Crystal  Space group  Theory  Result
CoSr2SbO6  C2/m  r²SCAN+U  shortest Co–O bond length 1.90 angstrom; shortest Sb–O bond length 1.97 angstrom; shortest Sr–O bond length 2.57 angstrom
YNiSi (yttrium nickel silicide)  Pnma  r2SCAN  shortest Ni–Si bond length 2.40 angstrom; shortest Y–Ni bond length 2.86 angstrom
MoCoP2 (molybdenum cobalt phosphide)  P63/mmc  r2SCAN  shortest Co–P bond length 2.25 angstrom; shortest Mo–P bond length 2.47 angstrom
BaPd2S4  P21/m  r2SCAN  first-neighbor distance r(S–S) 2.09 angstrom; shortest Pd–S bond length 2.33 angstrom; shortest Ba–S bond length 3.18 angstrom
NiLaB3O7  Cmme  r²SCAN+U  shortest B–O bond length 1.40 angstrom; shortest Ni–O bond length 1.98 angstrom; shortest La–O bond length 2.51 angstrom
gamma-zinc phosphate  P21/c  r2SCAN  shortest P–O bond length 1.53 angstrom; shortest Zn–O bond length 1.93 angstrom
NbAg3Se2S2  Cmm2  r²SCAN+rVV10  shortest Nb–S bond length 2.33 angstrom; shortest Nb–Se bond length 2.49 angstrom; shortest Ag–S bond length 2.50 angstrom
D022 Pd3Ta  -  r2SCAN  first-neighbor distance r(Pd–Pd) 2.75 angstrom; shortest Ta–Pd bond length 2.75 angstrom
TiMnCaSrO6  P21  r²SCAN+U  shortest Mn–O bond length 1.87 angstrom; shortest Ti–O bond length 1.92 angstrom; shortest Ca–O bond length 2.41 angstrom; shortest Sr–O bond length 2.50 angstrom
Hg2WO4  C2/c  r²SCAN+rVV10  shortest W–O bond length 1.76 angstrom; shortest Hg–O bond length 2.18 angstrom
triniobium octachloride  P-3m1  r²SCAN+rVV10  shortest Nb–Cl bond length 2.43 angstrom
FeCl2  C2/m  r²SCAN+U+rVV10  shortest Fe–Cl bond length 2.48 angstrom
monoclinic ZrO2  P21/c  r2SCAN  shortest Zr–O bond length 2.05 angstrom
Mn2La3Sb3O14  R-3m  r²SCAN+U  shortest Sb–O bond length 1.94 angstrom; shortest Mn–O bond length 2.01 angstrom; shortest La–O bond length 2.38 angstrom
La3SnO6 (lanthanum tin oxide)  R-3  r2SCAN  shortest Sn–O bond length 2.10 angstrom; shortest La–O bond length 2.35 angstrom
Ca2HfO4 (calcium hafnium oxide)  Pbam  r2SCAN  shortest Hf–O bond length 2.06 angstrom; shortest Ca–O bond length 2.35 angstrom
VP2  C2/m  r2SCAN  first-neighbor distance r(P–P) 2.22 angstrom; shortest V–P bond length 2.42 angstrom
CuMnCrS4  Imma  r2SCAN  shortest Cu–S bond length 2.26 angstrom; shortest Mn–S bond length 2.37 angstrom; shortest Cr–S bond length 2.39 angstrom
MnSbS2Br  C2/m  r²SCAN+rVV10  shortest Sb–S bond length 2.49 angstrom; shortest Mn–S bond length 2.50 angstrom; shortest Mn–Br bond length 2.65 angstrom
Na3Sr3GaP4 (sodium strontium gallium phosphide)  P63mc  r²SCAN+rVV10  shortest Ga–P bond length 2.41 angstrom; shortest Na–P bond length 2.86 angstrom; shortest Sr–P bond length 3.11 angstrom
BiGe5Te4  I4/mmm  r²SCAN+rVV10  shortest Bi–Ge bond length 2.95 angstrom; shortest Ge–Te bond length 2.95 angstrom
CaCuMg30O32 (calcium copper magnesium oxide)  P4/mmm  r2SCAN  shortest Cu–O bond length 1.96 angstrom; shortest Mg–O bond length 2.02 angstrom; shortest Ca–O bond length 2.22 angstrom
scheelite-type yttrium orthovanadate  I41/a  r2SCAN  shortest V–O bond length 1.72 angstrom; shortest Y–O bond length 2.35 angstrom
SrCu2F8 (strontium copper fluoride)  I422  r2SCAN  shortest Cu–F bond length 1.75 angstrom; shortest Sr–F bond length 2.50 angstrom